Simulation summary

At the GLLB-SC level, Mg2CdHgTe4 in I-4 shows a conduction-band effective mass of 0.16 m0.
According to r2SCAN, Al4ZrSiO10 in Amm2 (remark: doubtful) has a conduction-band effective mass of 2.69 m0.
According to r2SCAN, NaKTe in F-43m has a conduction-band effective mass of 0.28 m0.
At the r²SCAN+SOC level, Cs2Pb2Cl5Br in Amm2 shows a conduction-band effective mass of 0.25 m0.
At the PBEsol level, NaScGeO4 in I-4 shows a conduction-band effective mass of 0.58 m0.
According to mBJ, NaKHgTe in F-43m has a conduction-band effective mass of 0.37 m0.
According to PBEsol, LuTaN2O in Pmc2_1 has a conduction-band effective mass of 0.62 m0.
At the mTASK level, Sc3GaAlN5 in I4mm shows a conduction-band effective mass of 0.30 m0.
According to PBEsol, Cs4BeSb2 in R-3m has a conduction-band effective mass of 0.29 m0.
According to PBEsol, MnIn2S2Se2 in P1 has a conduction-band effective mass of 0.11 m0.
At the PBEsol level, Pb4Cd2Se5Te in P-3m1 (remark: doubtful: the gap is so narrow that the bands may be inverted) shows a conduction-band effective mass of 0.14 m0.
According to MVS, InGaS3 in P21/m has a conduction-band effective mass of 0.49 m0.
According to LDA, SrMgO2 in P4/nmm has a conduction-band effective mass of 0.53 m0.
According to LMBJ, KLi2Sb in Amm2 has a conduction-band effective mass of 0.32 m0.
According to HISS+SOC, Rb2CdSnCl6 in R-3 has a conduction-band effective mass of 0.40 m0.
According to HSE12s, Rb4TlBr5 in I4 has a conduction-band effective mass of 0.62 m0.